Computed values

## Ba$_{5}$MgSr$_{4}$ in P4/mmm, no. 123, (101) facet, t$_{film}$ = 12.9 Å
HSE06 results
calculated bandgap energy: 0.00 eV

## PtRuTa$_{2}$ in C2/m, no. 12, (001) facet, t$_{film}$ = 14.5 Å
HSE06 results
calculated bandgap energy: 0.00 eV